We ran MS2 on HfZrBa2O6 (space group P4/mmm) and found that its theoretical energy band gap is 3.65 eV.
We ran PBE on RuSnSr2O6 (space group C2/m) and found that its theoretical energy band gap is 0.00 eV.